DFT results

Calculations on NbRu3Si4 (R3) with PBEsol yield a volume per atom of 13.5 Å3/atom.